Computed values

We ran r2SCAN+rVV10 on substitutional vanadium on the Ta site in triclinic TaSnPtS$_6$ (tantalum tin platinum sulfide) (P1) (substitution level 1/4) (remark: doubtful: the cells may differ in a second way, such as a distortion that only some of them made, so their differences needn't come from the stated change) and found that its mean distance from the doped site to its 6 nearest neighbours is 2.470 Å and its change in volume per atom is -0.640 %. When a Pb$_{Sb}$ center in tetragonal AgSbTe$_2$ (silver antimony telluride) (I4$_1$/amd) (substitution level 1/8) is calculated with r2SCAN, the mean distance from the doped site to its 6 nearest neighbours is 3.189 Å and the change in volume per atom is 0.174 %. We ran PBEsol on a Ta$_{Zr}$ center in orthorhombic BaZrO$_3$ (barium zirconate) (Imma) (substitution level 1/8) and found that its mean distance from the doped site to its 6 nearest neighbours is 2.014 Å and its change in volume per atom is -0.705 %. We ran r2SCAN on a Nb$_{Sr}$ center in tetragonal SrCu$_2$O$_2$ (strontium copper oxide) (I4$_1$/amd) (substitution level 1/6) and found that its mean distance from the doped site to its 6 nearest neighbours is 2.019 Å and its change in volume per atom is 1.415 %. We ran r2SCAN on a Cl$_{B}$ center (site 1 of 5) in monoclinic MgB$_7$ (magnesium heptaboride) (C2/m) (substitution level 1/56) (remark: doubtful: the result may have an error that comes from the set-up or the analysis) and found that its mean distance from the doped site to its 6 nearest neighbours is 2.255 Å. When Pt substituting for Bi in rhombohedral BiAlO3 (R3c) (1 in 8) is calculated with HSE06 (remark: doubtful: the result may have an error that comes from the set-up or the analysis), the mean distance from the doped site to its 6 nearest neighbours is 2.211 Å. We ran r2SCAN on a Bi$_{Pb}$ center (site 2 of 3) in trigonal MgPb$_3$Sn$_2$Se$_6$ (magnesium lead tin selenide) (P3m1) (dopant: Bi, 11.1%) and found that its mean distance from the doped site to its 6 nearest neighbours is 2.998 Å. When a boron dopant on a zinc site in rubidium magnesium zinc fluoride (Rb$_{2}$MgZnF$_{6}$) (P4/mmm) (1 out of 4) is calculated with r2SCAN, the mean distance from the doped site to its 6 nearest neighbours is 1.905 Å and the change in volume per atom is 3.936 %. When a Co$_{Tl}$ center in rhombohedral Na$_2$YTlBr$_6$ (sodium yttrium thallium bromide) (R3) (substitution level 1/4) is calculated with HSE06 (remark: doubtful: a label or description may not fit the structure that was computed), the mean distance from the doped site to its 6 nearest neighbours is 2.776 Å. When Sb substituting for V in TiVO4 (Pca21) (1 in 8) is calculated with HSE06, the mean distance from the doped site to its 6 nearest neighbours is 1.969 Å. We ran r2SCAN+D3(BJ) on a Pt$_{Ta}$ center (site 1 of 3) in 4Ha-tantalum diselenide (substitution level 1/16) and found that its mean distance from the doped site to its 6 nearest neighbours is 2.621 Å. When a Sn$_{Fe}$ center in Rh2O3(II)-type ferric oxide (substitution level 1/16) is calculated with r2SCAN (remark: doubtful: the result may have an error that comes from the set-up or the analysis), the mean distance from the doped site to its 6 nearest neighbours is 2.087 Å.